Computed values

Q: What does DFT-r2SCAN give for C at a vacancy trap on the N sublattice of TaN (P6̄2m) (nearest neighbors of C: 5 Ta) (remark: not checked against measurements; the lowest interstitial has a host atom off its site, which may take a high barrier to reach; in the undisturbed crystal it would dissolve less, bind to vacancies much more strongly and perhaps move faster)?
A: The binding energy Eb between the vacancy and the C interstitial (zero-point vibrations omitted, positive if binding is favourable) is 4.44 eV and the interstitial C–vacancy binding energy including zero-point energy (positive = attractive) is 4.44 eV.

Q: What does RPBE on rescaled r2SCAN geometries give for C at a vacancy trap on the Si sublattice of NiSi (Pnma) (nearest neighbors of C: 5 Ni) (remark: not checked against measurements)?
A: The binding energy Eb between the vacancy and the C interstitial (zero-point vibrations omitted, positive if binding is favourable) is 1.27 eV and the vacancy trap binding energy for the carbon interstitial (attraction positive, r2SCAN ZPVE included) is 1.31 eV.

Q: What does RPBE on rescaled r2SCAN geometries give for C at a vacancy trap on the Ru sublattice of RuTi (Pm3̄m) (C coordinated by 1 Ru and 4 Ti) (remark: not checked against measurements)?
A: The binding energy Eb between the vacancy and the C interstitial (zero-point vibrations omitted, positive if binding is favourable) is 0.87 eV and the vacancy trap binding energy for the carbon interstitial (attraction positive, r2SCAN ZPVE included) is 0.88 eV.

Q: What does DFT-r2SCAN give for C at a vacancy trap on the B sublattice of HfB₂ (P6/mmm) (nearest neighbors of C: 3 B) (remark: not checked against measurements)?
A: The binding energy Eb between the vacancy and the C interstitial (zero-point vibrations omitted, positive if binding is favourable) is 6.10 eV and the interstitial C–vacancy binding energy including zero-point energy (positive = attractive) is 6.15 eV.

Task: estimate the RPBE on rescaled r2SCAN geometries result for C at a vacancy trap on the Al sublattice of Mo₃Al (Pm3̄n) (nearest neighbors of C: 6 Mo) (remark: not checked against measurements).
Answer: binding energy Eb between the vacancy and the C interstitial (zero-point vibrations omitted, positive if binding is favourable) 1.75 eV and vacancy trap binding energy for the carbon interstitial (attraction positive, r2SCAN ZPVE included) 1.80 eV